Simulation summary

Formula & Space group & System & Theory & Result \\
\hline
triclinic InO4V & No. 2 & treated as non-magnetic & r²SCAN & formation energy -2.24 eV atom⁻¹ \\
CsBa7Bi3Se3 & R3 & - & HSE06 & computed Eg^dir 1.52 eV; bandgap calculated with spin–orbit coupling (SOC) 1.08 eV \\
hexagonal BaCuP(10-12) surface & No. 194 & - & r2SCAN+rVV10 & work function Φ 2.68 eV \\
monoclinic AlGaGe6Pt8 & No. 6 & - & r²SCAN & theoretical density 13.40 g/cm³; E_hull (compound itself excluded from the hull) 0 meV/atom; cohesive energy Ec 5.28 eV atom⁻¹; total DOS at the Fermi energy 0.24 per eV per atom \\